Calculated properties

O vacancy near the interface of amorphous HfO2 on single-layer MoS2, molecular O2 reference state, Fermi level at Ev of the MoS2 monolayer, site bonded to 3 Hf lying 6.1 Å into amorphous HfO2 from interface 1
functional: r²SCAN+rVV10
remark: one site in one model; includes a wider rearrangement of the stack; not converged with the cell's size; a lower structure may be missing; not checked against measurements
formation energy (charge +2): 1.29 eV

baddeleyite-type HfO2, defect pair of H in an interstitial position and substitutional N on the O site, O site surrounded by 4 Hf atoms averaging 2.20 Å away, m_tot(q = -1) = 1 μB, m_tot(q = -2) = 0 μB, q = -1 not in its ground-state configuration
functional: HISS
remark: one charge is never the lowest (negative U); the pair isn't bound at some charges; one vibration describes it poorly; such barriers missed their lab check, and real ones can be far lower
classical capture barrier from the configuration-coordinate curves (electron capture at charge -1): 0.18 eV
Marcus capture barrier (electron capture at charge -1): 0.16 eV

α-quartz SiO2 (space group P3221), Ir on Si's site, charge +1
functional: r2SCAN meta-GGA
remark: such values missed their lab check
initial-state O 1s binding-energy shift from the perfect crystal (one atom 1.8 Å from the defect's centre, the lower in value of 2 sorts there): 2.66 eV
initial-state O 1s binding-energy shift from the perfect crystal (one atom 1.8 Å from the defect's centre, the higher in value of 2 sorts there): 3.16 eV
initial-state O 1s binding-energy shift from the perfect crystal (one atom 1.9 Å from the defect's centre, the lower in value of 2 sorts there): 1.84 eV
initial-state O 1s binding-energy shift from the perfect crystal (one atom 1.9 Å from the defect's centre, the higher in value of 2 sorts there): 2.53 eV
initial-state O 1s binding-energy shift from the perfect crystal (one atom 3.1 Å from the defect's centre): 1.21 eV
initial-state O 1s binding-energy shift from the perfect crystal (one atom 3.3 Å from the defect's centre): 1.16 eV

amorphous Si3N4 with 4.3×10¹⁴ cm⁻² NH2 and 4.3×10¹⁴ cm⁻² NH, reaction N-H* + Ge2H6 → N-GeH2(GeH3)* + H2, slab cell with a surface area of 1.16 nm²
functional: HSE06-D3(BJ)//r²SCAN+rVV10
remark: r2SCAN+rVV10 missed its lab check on barriers; its edge-sharing tetrahedra may be unusually reactive; one patch of a glass that a learned potential made; the slab has a lower form
activation barrier (from the adsorbed state): 1.90 eV
transition-state energy (relative to the separated reactants): 1.24 eV

CHCHCHCHC* ⟶ CHCHCHCH* + C* dissociation on the Si-terminated (111) facet of TiSi2 (C54 phase)
functional: r²SCAN+rVV10//rev-vdW-DF2
remark: the same calculation in rev-vdW-DF2 missed its lab check; the surface itself rearranges
activation barrier from the adsorbed reactant: 1.01 eV

oxygen vacancy (V_O) in the vicinity of the Al2O3/Ge(001) interface, 0.4 Å into the amorphous Al2O3 from interface 1, the upper (001) face of Ge against Al2O3, total charge 0, reaction: among the atoms of the O vacancy + H2, a step that breaks Ge-H, Ge-H and Al-O and forms Ge-H, Ge-H, Ge-O, O-Al, Al-O and Al-H
functional: r2SCAN meta-GGA
remark: one path at one site in one model; a more direct path may be much lower; not checked against measurements
energy of the transition state relative to the neutral site alone and H2 in the gas: 1.68 eV

gaseous Nb(OMe), name: methoxoniobium
functional: PBE0-D3(BJ)//ωB97X-D3(BJ)
remark: not checked against measurements
vertical ionization energy: 6.61 eV
adiabatic ionization energy: 6.17 eV
vertical electron affinity: 0.46 eV
adiabatic electron affinity: 0.50 eV
anion vertical detachment energy: 0.52 eV

dissociative (e,2e) reaction of gas-phase CF2ClI leading to neutral CF2I and the Cl⁺ ion
functional: B2GP-PLYP-D3(BJ)//ωB97X-D3(BJ)
remark: this method's mean absolute error is over its lab check's limit
thermochemical threshold energy at 0 K: 16.15 eV